{"formula": "Hf3B3C", "sg": "Cmcm", "xc": "PBEsol", "density [g/cm³]": 12.10, "energy above competing phases [meV/atom]": 42, "states at Fermi level [per eV per atom]": 0.26}